Computed values

Crystal; System; Method; Remark; Hydrogen binding energy at εF = ε_VBM(Ge), taking interstitial H at a depth of 8.6 Å in Ge as the reference (positive when binding is favourable) [eV]; Energy gained on trapping H from an interstitial site 8.6 Å deep in the Ge with EF at Ge midgap [eV]; Binding energy relative to interstitial H at a depth of 8.6 Å in the Ge (positive if bound) with the Fermi level at the Ge conduction band minimum [eV]
regular germanium-germanium bond with extra hydrogen close to the interface between GeO2 and Ge(001) (model 2); in the germanium, 0.0 Å away from interface 1; DFT-r2SCAN; "one site in one model; the passivant doesn't stay bonded at the defect; not checked against measurements"; 1.57; 1.57; 1.39